First-principles data

crystal, space group, case, theory, remark, phononic thermal conductivity at 300 K with 1 × 10²¹ defects per cubic centimetre [W/m·K]
4H-SiC, P63mc, "In on Si's site, 4H polytype, hexagonal (h) Si site, charge -1, no free-carrier scattering, averaged over directions", PBEsol (partly with r²SCAN force constants) + T-matrix and Boltzmann transport, "the same calculation in r2SCAN missed its lab check on dopants that give free carriers; the defect's scattering is probably a little low; rough, as it's largely extrapolated to long waves; from a small supercell, whose images affect the defect strongly", 55.2